DFT results

amorphous Ga-Zn oxide (Ga:Zn = 1:5), O atom (of a hydroxyl; neighbours Ga at 1.93 Å (which has 4 O), Zn at 2.07 Å (4 O), Zn at 2.31 Å (5 O); H at 0.969 Å; 0.97 Å from the defect) at interstitial H (charge +1; as a hydroxyl; nearest metals Ga at 2.5 Å, Zn at 2.6 Å, Zn at 2.9 Å, Zn at 2.9 Å and Zn at 3.0 Å), 1 eV broadening, energy scale calibrated to ZnO's measured peak by r2SCAN with a full core hole (remark: not checked against measurements; a learned potential made the glass) → oxygen K-edge photoabsorption cross section at peak 1 of 2 1.38 Mb, O K-edge absorption cross section at the 2nd of 2 peaks 0.82 Mb
interstitial H near the interface of HfSiO4 on Si(001), 7.9 Å into the Si from interface 2, the lower (001) face of Si against HfSiO4, bonded to 2 Si at charge +1, bonded to 1 Si at charge -1 by HSE06 hybrid DFT (remark: one site in one model; this method missed its lab check; includes rebonding) → configuration coordinate displacement ΔQ for the +1/-1 transition 5.1 amu^½ Å